{"formula": "Al", "sg": "Fm-3m", "case": "single vacancy paired with Ge at a substitutional site (VAl–GeAl), lowest-energy structure on the migration pathway", "xc": "RPBE", "remark": "the same calculation in PBEsol missed its lab check", "relaxation volume [Å^3]": -3.2}
{"formula": "hafnium oxide (HfO2)", "sg": "Pca21", "case": "Br interstitial (Br_i), lowest-energy structure on the migration pathway", "xc": "r2SCAN", "remark": "a rival form or path lies close; not checked against measurements", "relaxation volume ΔV_rel of the +1 charge state, Fermi energy at the valence band edge [Å^3]": 19.4, "relaxation volume for q = +1, E_F at the CBM [Å^3]": 21.2}
{"formula": "α-Al2O3", "sg": "R-3c", "case": "Ag-for-Al substitution (AgAl), lowest-energy structure taken separately for each charge", "xc": "HSE06", "remark": "not checked against measurements", "relaxation volume ΔV_rel of the -1 charge state, Fermi energy at the valence band edge [Å^3]": 11.8, "relaxation volume for q = -1, E_F at the CBM [Å^3]": 3.5}
{"formula": "4H-SiC", "sg": "P63mc", "case": "H interstitial paired with a Cl-for-C substitution (H_i–Cl_C), lowest-energy structure taken separately for each charge", "xc": "HSE06", "remark": "not checked against measurements", "relaxation volume ΔV_rel of the +1 charge state, Fermi energy at the valence band edge [Å^3]": 14.3, "relaxation volume for q = +1, E_F at the CBM [Å^3]": 14.6, "slope of defect formation energy vs. (001) biaxial tensile strain, charge state +1, Fermi level at VBM [meV/%]": -409, "rate of change of the formation energy with uniaxial-stress tensile strain along [100], q = +1, Fermi energy at the valence band edge, lowest value over orientations [meV/%]": -165, "max. dE_f/dε over orientations (uniaxial stress ∥ [100], tensile ε > 0, q = +1, E_F = E_VBM) [meV/%]": -155}
{"formula": "bixbyite In2O3", "case": "As interstitial (As_i), lowest-energy structure on the migration pathway", "xc": "PBEsol", "remark": "a rival form or path lies close; not checked against measurements", "relaxation volume ΔV_rel of the +3 charge state, Fermi energy at the valence band edge [Å^3]": 19.6, "relaxation volume for q = +3, E_F at the CBM [Å^3]": 35.5}
{"formula": "wurtzite AlN", "case": "Pt-for-Al substitution (PtAl), lowest-energy structure taken separately for each charge", "xc": "HSE06", "remark": "not checked against measurements", "relaxation volume in charge state 0 [Å^3]": 7.6, "strain derivative of the formation energy in charge state 0 under tensile biaxial strain in the (001) plane [meV/%]": -119, "slope of defect formation energy vs. axial tensile strain, uniaxial stress in the [100] direction, q = 0 [meV/%]": -42}
{"formula": "diamond cubic Si", "case": "F interstitial paired with Te at a substitutional site (F_i–Te_Si), lowest-energy structure taken separately for each charge", "xc": "DD-r2SCAN", "relaxation volume in charge state 0 [Å^3]": 20.1}
{"formula": "β-Si3N4", "case": "vacancy on the N sublattice paired with a C-for-N substitution (VN–CN), lowest-energy structure taken separately for each charge", "xc": "r2SCAN", "remark": "not checked against measurements", "relaxation volume ΔV_rel of the +2 charge state, Fermi energy at the valence band edge [Å^3]": 9.0, "relaxation volume for q = +2, E_F at the CBM [Å^3]": 13.6, "slope of defect formation energy vs. (001) biaxial tensile strain, charge state +2, Fermi level at VBM [meV/%]": -342, "rate of change of the formation energy with uniaxial-stress tensile strain along [100], q = +2, Fermi energy at the valence band edge, lowest value over orientations [meV/%]": -156, "max. dE_f/dε over orientations (uniaxial stress ∥ [100], tensile ε > 0, q = +2, E_F = E_VBM) [meV/%]": -64}
{"formula": "indium gallium zinc oxide (InGaZnO4)", "sg": "P2/m", "case": "Ga-on-Zn antisite defect (GaZn), ordered cations, ground-state configuration in each charge state", "xc": "HSE06", "remark": "not checked against measurements", "relaxation volume ΔV_rel of the +1 charge state, Fermi energy at the valence band edge [Å^3]": 0.3, "relaxation volume for q = +1, E_F at the CBM [Å^3]": 4.0, "slope of defect formation energy vs. (001) biaxial tensile strain, charge state +1, Fermi level at VBM [meV/%]": 96, "strain derivative of the defect formation energy under uniaxial tension along [100], charge state +1, Fermi level at the VBM [meV/%]": 28}
{"formula": "wurtzite GaN", "sg": "P63mc", "case": "interstitial O, in its lowest form at each charge", "xc": "r2SCAN", "remark": "not checked against measurements", "relaxation volume in charge state 0 [Å^3]": 10.6, "strain derivative of the formation energy in charge state 0 under tensile biaxial strain in the (001) plane [meV/%]": -108, "lowest slope of formation energy vs. tensile strain among defect orientations, uniaxial stress along [100], charge 0 [meV/%]": -55, "highest slope of formation energy vs. tensile strain among defect orientations, uniaxial stress along [100], charge 0 [meV/%]": 0}
{"formula": "alpha-quartz GeO2", "sg": "P3121", "case": "vacancy on the Ge sublattice paired with a F-for-O substitution (VGe–FO), lowest-energy structure taken separately for each charge", "xc": "DD-r2SCAN", "remark": "not checked against measurements", "relaxation volume in charge state 0 [Å^3]": -13.2}
{"formula": "α-quartz SiO2", "sg": "P3221", "case": "P-for-Si substitution paired with a B-for-Si substitution (PSi–BSi), lowest-energy structure taken separately for each charge", "xc": "r2SCAN", "remark": "not checked against measurements", "relaxation volume ΔV_rel of the +1 charge state, Fermi energy at the valence band edge [Å^3]": -23.2, "relaxation volume for q = +1, E_F at the CBM [Å^3]": -8.3}
{"formula": "cubic diamond (C)", "case": "Cu at a substitutional site (CuC), lowest-energy structure taken separately for each charge", "xc": "DD-r2SCAN", "relaxation volume ΔV_rel of the -1 charge state, Fermi energy at the valence band edge [Å^3]": 9.2, "relaxation volume for q = -1, E_F at the CBM [Å^3]": 8.3, "biaxial strain coefficient of the defect formation energy ((001) plane, tensile positive), lowest value over all orientations, charge state -1, Fermi energy at the valence-band edge [meV/%]": -541, "biaxial strain coefficient of the defect formation energy ((001) plane, tensile positive), highest value over all orientations, charge state -1, Fermi energy at the valence-band edge [meV/%]": -450, "rate of change of the formation energy with uniaxial-stress tensile strain along [110], q = -1, Fermi energy at the valence band edge, lowest value over orientations [meV/%]": -346, "max. dE_f/dε over orientations (uniaxial stress ∥ [110], tensile ε > 0, q = -1, E_F = E_VBM) [meV/%]": -189}
{"formula": "monoclinic ZrO2", "sg": "P21/c", "case": "Cl on O's site next to N on O's site, in its lowest form at each charge", "xc": "HSE06", "remark": "not checked against measurements", "relaxation volume in charge state 0 [Å^3]": 6.1, "strain derivative of the formation energy in charge state 0 under tensile biaxial strain in the (001) plane [meV/%]": -265, "slope of defect formation energy vs. axial tensile strain, uniaxial stress in the [100] direction, q = 0 [meV/%]": -27}
{"formula": "hexagonal La2O3", "sg": "P-3m1", "case": "Si on La's site next to interstitial H, in its lowest form at each charge", "xc": "HSE06", "remark": "not checked against measurements", "relaxation volume in charge state 0 [Å^3]": 0.3, "strain derivative of the formation energy in charge state 0 under tensile biaxial strain in the (001) plane [meV/%]": 179, "lowest slope of formation energy vs. tensile strain among defect orientations, uniaxial stress along [100], charge 0 [meV/%]": 5, "highest slope of formation energy vs. tensile strain among defect orientations, uniaxial stress along [100], charge 0 [meV/%]": 43}
{"formula": "zinc-blende GaAs", "sg": "F-43m", "case": "O on As's site next to a vacancy of Ga, in its lowest form at each charge", "xc": "r2SCAN", "relaxation volume in charge state 0 [Å^3]": -29.0, "strain derivative of the formation energy in charge state 0 under tensile biaxial strain in the (001) plane [meV/%]": 150, "lowest slope of formation energy vs. tensile strain among defect orientations, uniaxial stress along [110], charge 0 [meV/%]": 19, "highest slope of formation energy vs. tensile strain among defect orientations, uniaxial stress along [110], charge 0 [meV/%]": 129}